HSE06 on r2SCAN geometries run on amorphous InGaZnO4 with a low mass density of 5.53 g cm⁻³, Zn atom (bonded to 4 O; 2.41 Å from the defect) at interstitial H (charge -1; as H on metal; nearest metals In at 2.0 Å, In at 2.0 Å, Zn at 2.4 Å, Zn at 2.9 Å and In at 3.1 Å) (remark: such values missed their lab check; a learned potential made the glass; usually not the lowest form at this charge) finished: ⁶⁷Zn quadrupolar coupling constant C_Q = 22.8 MHz